First-principles data

Calculations on CsZnScF6 in P312 with HSE06 (remark: doubtful: it includes the strain energy of another functional's geometry) yield a formation energy of -3.36 eV per atom.